According to r²SCAN, Ru2ThB2(111) surface [Fddd] has a surface energy of 1.93 J/m².

At the r²SCAN level, the (230) surface of Cu2CdSiS4 [Pc] (remark: perhaps lowered by a distortion) shows a surface energy of 0.41 J/m².

According to r²SCAN, Nb3YSe6(0001) surface [P6_322] (remark: may be polar) has a surface energy of 1.16 J/m².

According to r²SCAN+rVV10, C12As4N12BrF31(-112) surface [P1] has a surface energy of 0.13 J/m².

According to r²SCAN, HfScLaCaO6(11-2) surface [Pc] has a surface energy of 1.38 J/m².

At the r²SCAN+rVV10 level, AuCs2N3(113) surface [P4/mbm] shows a surface energy of 0.31 J/m².

According to r²SCAN+rVV10, Cd3Cs2S4(001) surface [Ccce] has a surface energy of 0.44 J/m².

According to r²SCAN, Al2Ga2TcRe3Si4(112) surface [P4mm] (remark: may be polar) has a surface energy of 2.41 J/m².

According to r²SCAN, SnBaS2(100) surface [P2_1/c] has a surface energy of 0.35 J/m².

According to r²SCAN, a (100) slab of barium metaniobate (BaNb2O6) [C222_1] has a surface energy of 0.95 J/m².

According to r²SCAN, the (001) surface of PbTi2O5 [Pmmn] has a surface energy of 0.50 J/m².

At the r²SCAN level, WMgSiO6(10-12) surface [P312] shows a surface energy of 0.94 J/m².